Within r2SCAN meta-GGA, CuPdPtSc (I4̄m2) is found to have a unscreened plasma energy of free electrons of 4.98 eV, a least unscreened plasma energy over polarisations of 4.51 eV, a lowest plasmon of 10.78 eV, a plasmonic quality −ε1/ε2 at 633 nm of 0.04, a sunlight absorbed by an opaque piece of 43 % and a daylight through a 10 nm film of 20 %.
Within r2SCAN meta-GGA, ScW₂ (Fd3̄m) is found to have a states at the Fermi level per eV per atom of its element (Sc 3d) of 1.15 and a states at the Fermi level per eV per atom of its element (W 5d) of 0.74.
Within r2SCAN meta-GGA, Ir₄PtRh₄ (I4/mmm) is found to have an absorption of a small sphere in water (400 to 700 nm) of 6.6 μm²/μm³ and an absorption of a small sphere in water (700 to 1350 nm) of 1.6 μm²/μm³.
Within r2SCAN meta-GGA, NiTi₂V (P4/mmm) is found to have a resistivity times mean free path along worst axis of 19.5 ×10⁻¹⁶ Ω m².
Within r2SCAN meta-GGA, ScIrIn (P-62m) is found to have a shear modulus of 47.2 GPa, a Young's modulus of 127 GPa, a Poisson ratio of 0.34, a density of 10.5 g/cm³, a hydrostatic bulk modulus of 131 GPa and a universal anisotropy index of 0.28.
Within r²SCAN+rVV10, C8H12Cl6N4O2Re (P21/c) is found to have a nearest neighbours (O–H) of 0.97 Å, a nearest neighbours (N–H) of 1.07 Å, a nearest neighbours (C–H) of 1.08 Å, a nearest neighbours (C–N) of 1.31 Å, a nearest neighbours (H–Cl) of 2.26 Å and a nearest neighbours (Re–Cl) of 2.35 Å.
Within r²SCAN+U, Fe6OF11 (Amm2) is found to have an energy above hull of 15 meV/atom and a density of 4.31 g/cm³.
InMgPd₆ (I4mm) was studied in r2SCAN meta-GGA, where its plasma frequency equals 3.62 eV, its rms Fermi velocity equals 3.07 ×10⁵ m/s, its resistivity times mean free path equals 15.9 ×10⁻¹⁶ Ω m², its lowest plasma frequency equals 3.07 eV, its highest plasma frequency equals 3.87 eV and its resistivity times mean free path along best axis equals 14.0 ×10⁻¹⁶ Ω m².
Within r²SCAN shifted to the HSE06 gap, CuLaS₂ (P2₁/c) is found to have a refractive index at long wavelengths of 2.76, an electronic permittivity of 7.59, a refractive index at 589 nm of 3.07, a birefringence at long wavelengths of 0.099, a birefringence at 589 nm of 0.204 and an onset of direct absorption at 1 per μm of 2.27 eV.
Within r²SCAN+rVV10, Ca2GeS4 (Fddd) is found to have a bulk modulus of 51 GPa.
Within r²SCAN+rVV10 shifted to the HSE06 gap, AgFrSe₃U (Cmcm) is found to have a refractive index at 589 nm (along a) of 2.67, a refractive index at 589 nm (along b) of 2.31 and a refractive index at 589 nm (along c) of 2.84.
K₂NiO₁₀P₂W (P4₁2₁2) was studied in r²SCAN+U, where its other spins edge below the valence band top equals 0.07 eV and its other spins edge above the conduction band bottom equals 0.11 eV.